Simulation summary

compound  symmetry  case  method  remark  ⁹¹Zr anisotropic hyperfine coupling constant b (A∥ = a + 2b) [MHz]
monoclinic zirconia  No. 14  vanadium at the Zr position, charge -1, spin 1, about C1 symmetry, nucleus: Zr with 7 O at 2.08 to 2.27 Å, 3.42 Å from the atom with the most spin  DD-PBE0 on HSE06 geometries  hardly checked against measurements for such a metal; the isotropic part lacks core polarization  -0.28
HZO (HfZrO₄)  No. 7  N at the O position neighboring F at the O position, polar orthorhombic phase, Hf and Zr in alternate (001) planes, charge +1, spin 1/2, on the O site with 1 Hf and 2 Zr at a mean 2.11 Å and the O site with 2 Hf and 1 Zr at a mean 2.11 Å, about C1 symmetry, nucleus: Zr with 6 O at 2.03 to 2.30 Å and 1 N at 2.22 Å, 2.22 Å from the atom with the most spin  PBEsol on HSE06 geometries  this charge is never the stable one; the isotropic part lacks core polarization  -0.63
zircon (ZrSiO₄)  -  P at the Si position neighboring N at the O position, charge +1, spin 1/2, about Cs symmetry, nucleus: Zr with 7 O at 2.09 to 2.30 Å and 1 N at 2.26 Å, 2.26 Å from the atom with the most spin  DD-PBE0 on HSE06 geometries  the isotropic part lacks core polarization  0.97
aluminum nitride (AlN)  -  N interstitial neighboring Zr at the Al position, charge -1, spin 1/2, about C1 symmetry, nucleus: Zr with 5 N at 2.04 to 2.13 Å, part of the defect, 2.04 Å from the atom with the most spin  PBEsol on HSE06 geometries  this charge is never the stable one; the isotropic part lacks core polarization  1.64